1. Sc2CrH6 (Fm-3m), (111) facet, 3.7 Å film: r2SCAN+rVV10 (remark: doubtful: it includes the strain energy of another functional's geometry) surface energy 1.19 J/m2
2. La2YNi (Pnma), (001) facet, 9.4 Å film: r2SCAN meta-GGA (remark: doubtful: it includes the strain energy of another functional's geometry) surface energy 0.89 J/m2
3. Rh3Co4 (R-3m), (11-20) facet, 6.5 Å film: PET-OMat-S (machine-learned potential) surface energy 2.28 J/m2
4. zinc monoxide (R3m), (11-20) facet, 9.7 Å film: r2SCAN meta-GGA (remark: doubtful: the cell isn't fully relaxed) surface energy 1.16 J/m2
5. Pt2Te (P6_3/mmc), (0001) facet, 17.4 Å film: WC (remark: doubtful: it includes the strain energy of another functional's geometry) surface energy 2.07 J/m2
6. foordite (tin niobate), (001) facet, 11.1 Å film: optPBE-vdW (remark: doubtful: it includes the strain energy of another functional's geometry) surface energy 0.80 J/m2
7. Nb4V2C3 (P31m), (10-10) surface, 18.2 Å film: GGA-PBEsol surface energy 3.28 J/m2
8. ScAgCuIn (F-43m), (110) facet, 11.5 Å film: r2SCAN meta-GGA surface energy 1.27 J/m2
9. HfAuIn (Cmcm), (001) facet, 8.4 Å film: r2SCAN+SOC (remark: doubtful: it includes the strain energy of another functional's geometry) surface energy 1.37 J/m2
10. Sr2Pt2In (C2/c), (010) facet, 5.9 Å film: GAM (remark: doubtful: it includes the strain energy of another functional's geometry) surface energy 0.75 J/m2
11. PbCdSe2 (P6_3mc), (10-10) facet, 3.7 Å film: r2SCAN meta-GGA surface energy 0.29 J/m2
12. TaMn4Al3 (P4/mmm), (110) facet, 4.2 Å film: MACE-MPA-0 (machine-learned potential) surface energy 1.74 J/m2
13. NbIr3 (P6_3/mmc), (0001) facet, 8.9 Å film: GGA-PBEsol surface energy 2.94 J/m2
14. NiAuIn4 (P4/mmm), (101) surface, 14.6 Å film: PET-OMat-S (machine-learned potential) surface energy 0.57 J/m2
15. Ti2NbRu3 (P4/mmm), (101) facet, 8.7 Å film: SevenNet-l3i5 (machine-learned potential) surface energy 1.95 J/m2
16. CaYPt4In2 (P-6m2), (11-20) facet, 6.8 Å film: HSE12 (remark: doubtful: it includes the strain energy of another functional's geometry) surface energy 1.17 J/m2